| Formula | Space group | Case | Theory | Remark | Result | experimental value |
|---|---|---|---|---|---|---|
| TiO2(B) | C2/m | - | vdW-DF-cx | - | formation energy -3.3 eV/atom | TiO2 (phase not stated): formation enthalpy -218 kcal/mol (291 K, crystalline) |
| W3S5Se | Cm, No. 8 | two-dimensional (2D) nanosheet, number of layers: 1 | PBE+D3(BJ) | - | cleaving energy 0.6 J/m² | - |
| cubic InN(110) surface | - | 10.7-Å-thick slab | HSE06 hybrid DFT | - | electron affinity χ 4.8 eV | InN (P63mc): electron affinity 5.8 eV (approximate value) |
| MoSiO4 | Cmmm, No. 65 | fluorine at the oxygen position (F_O) (next to 1 Si), doped with 6.25% fluorine | DFT (PBEsol) | doubtful: the cells may differ in a second way, such as a distortion that only some of them made, so their differences needn't come from the stated change | a-axis length 6.355 Å; b lattice parameter 6.635 Å; length of lattice vector c 2.701 Å; average distance from the impurity site to its closest neighbour 2.112 Å; per-atom volume change ΔV/V0 2.101 % | - |
| NiSn(100) surface | Pnma, No. 62 | 8.8-Å-thick slab | DFT-LDA | doubtful | density of states within about 0.2 eV of the Fermi energy 0.650 states/eV per atom | - |
| Bi4Te3SSe2 | Pm, No. 6 | - | optB88-vdW | - | volume 32 Å³/atom | - |
| MoGe2 | - | (001) thin film, about 8 Å thick, with arsenic in place of the outermost germanium | r2SCAN meta-GGA | doubtful | density of states within about 0.2 eV of the Fermi energy 0.657 states/eV per atom | - |
| Al2O3(11-20) surface | R3m, No. 160 | 9.1-Å-thick slab | MACE-MPA-0 (machine-learned potential) | - | surface energy 1.4 J/m² | Al2O3 (phase not stated): mean surface energy 0.905 J/m² (face) |
| Tl6TaNbSe8 | P-43m, No. 215 | - | PET-MAD-S 1.6 (machine-learned potential) | - | formation energy -0.7 eV/atom | - |
| CoRh(110) surface | P4/mmm, No. 123 | 5.6-Å-thick slab | DFT-LDA | - | net magnetization 0.9 μ_B/atom | - |
| CsHg2 | Fd-3m, No. 227 | barium at the cesium position (Ba_Cs), 1 in every 8 substituted | r2SCAN meta-GGA | doubtful | energy of substitution -0.4 eV | - |
| CsRbNi2Cl6 | P-6m2, No. 187 | - | rSCAN | - | theoretical band gap Eg 2.2 eV | - |
| PdCo2IrSi8 | P2/m, No. 10 | - | MACE-MPA-0 (machine-learned potential) | - | isotropic shear modulus μ (Hill approximation) 41.63 GPa; modulus of elasticity (Hill average) 115.6 GPa; frequency of the highest optical mode at Γ in the computed cell 361.3 cm⁻¹; mixing enthalpy with respect to Cmmm PdCo3Si8 and Cmmm PdIr3Si8 5.822 meV/atom | - |
| alpha-Ga2O3(0001) surface | - | 6.8-Å-thick slab | DFT-LDA | - | theoretical direct gap Eg,dir 2.874 eV | bulk Ga2O3 (α (corundum), R-3c): smallest direct gap 5.3 eV |
| PtBiTe | P2_13, No. 198 | - | r2SCAN+rVV10 | - | density of states within about 0.4 eV of the Fermi energy 0.435 states/eV per atom | - |
| Y2Sc2Ga3N7 | Imm2, No. 44 | - | DFT (PBEsol) | - | volume 11 Å³/atom | - |
| Cu | Fm-3m | (111) surface, 4.1 Å film | DFT (PBEsol) | doubtful: the k-mesh, or the interpolation on it, may be too coarse | E_vac − EF 4.9 eV | work function 4.89 eV (fcc, single crystal, (111) face) |
| CdSbS2Br(010) surface | C2/m, No. 12 | 7.8-Å-thick slab | DFT (PBEsol) | - | mean nearest-neighbour distance 2.543 Å; slab thickness d between the centres of the outermost atoms 6.426 Å; shortest interatomic distance 2.456 Å | - |
| SiGe3N4O2 | P1 | - | SCAN | - | theoretical band gap Eg 3.8 eV | - |
| CsRbK2Nb4O12 | I4/mmm, No. 139 | - | r2SCAN meta-GGA | doubtful | hole effective mass (harmonic mean over directions) 1.488 mₑ | - |
| GeAsSe | - | two-dimensional (2D) nanosheet | DFT (PBEsol) | - | IP 5.7 eV | - |
| ThHf2O6 | P-31m | - | DFT (PBEsol) | - | theoretical largest spacing between adjacent energy levels near the Fermi level 4.515 eV; theoretical E_gap (HOMO-LUMO) 4.515 eV | - |
| Ge3Sb2SeS2Te3 | Cm, No. 8 | - | DFT (PBEsol) | - | volume 26 Å³/atom | - |
| corundum V2O3 | R-3c, No. 167 | - | DFT-LDA | - | net magnetization 0.4 μ_B/atom | - |